Simulation summary

Formula & Space group & Case & Method & Remark & Formation energy E$_{f}$ [eV] \\
\hline
Ti5Ge3 & Fmmm & neutral H interstitial, 32-atom cell, Ti-rich & HSE06 & doubtful: it includes the strain energy of another functional's geometry & -1.2 \\
Nb4InSiC2 & P-6m2 & neutral Si-on-In antisite, 32-atom cell, from the pure elements & GGA-PBEsol & - & 0.1 \\
NaSrRu2O6 & Pmc21 & neutral Sr-on-Na antisite, 40-atom cell, from the pure elements & r²SCAN & doubtful & -3.4 \\
SrRh$_{6}$SbAs$_{3}$ & P-6m2, #187 & neutral antisite Sb on the Rh sublattice (11-fold site), pure-element reservoirs, 33-atom supercell & GGA-PBEsol & - & 2.7 \\
La$_{6}$PtSe$_{3}$S$_{2}$ & P-1, #2 & neutral Se vacancy defect (site 2 of 2), pure-element reservoirs, 36-atom supercell & GGA-PBEsol & - & 4.7 \\
Mg2TiSiN4 & Pmn21 & neutral He interstitial, 32-atom cell, from the pure elements & HSE06 & doubtful: it includes the strain energy of another functional's geometry & 1.4 \\
Ba$_{2}$GaBi$_{5}$ & I4mm, #107 & neutral Ga vacancy defect, pure-element reservoirs, 32-atom supercell & PET-OMAD-S (machine-learned potential) & - & 0.2 \\
Mg$_{2}$Y$_{3}$Au$_{3}$Zn & Cm, #8 & neutral antisite Au on the Mg sublattice, pure-element reservoirs, 27-atom supercell & GGA-PBEsol & doubtful: it relaxed to a cell whose proportions differ from the given one's by over 8% & -0.4 \\